Calculated properties

We ran r2SCAN on rhombohedral Si3C (space group R3m, no. 160) (uniaxial strain ∥ [0001]: -3%) and found that its lowest zone-centre optic mode frequency (negative when imaginary) is 151.6 cm⁻¹.